Q: What does vdW-DF-C09 give for Ta2MoVS8 (space group Pmm2) (remark: doubtful: it includes the strain energy of another functional's geometry)?
A: The formation energy is -1.33 eV per atom.

Q: What does SevenNet-l3i5 (machine-learned potential) give for Ba2LaRuS2O4 (space group I4/mmm) (remark: not the ground state)?
A: The formation energy is -1.88 eV per atom.